## BaF2 (111), top Ba atom (originally bonded to 7 F) carrying 2 CH3 (the surface has 2 F fewer), lateral cell area of 1.48 nm²
r2SCAN+rVV10 results
Bader charge of the Ba atom: 1.66 e
total Bader charge of the ligands: -1.57 e
outward displacement of the Ba atom: 0.00 Å
length of the Ba atom's shortest bond to the surface: 2.62 Å
number of the Ba atom's remaining bonds to the surface: 5